Gd2Au [Pnma] by DFT (r2SCAN) => compression modulus 61 GPa